Calculated properties

Within PBEsol on rescaled r2SCAN geometries, sulfur trapped by the scandium vacancy in Al1 Sc1 (space group Pm-3m, cubic) (S coordinated by 7 Sc and 3 Al, one Al displaced from its lattice site onto the Sc sublattice) (remark: not checked against measurements) is found to have a binding energy of interstitial S to the vacancy (positive if they attract, without zero-point energy) of 0.84 eV and a binding energy of interstitial S to the vacancy (positive if they attract, with zero-point energy from r2SCAN) of 0.87 eV.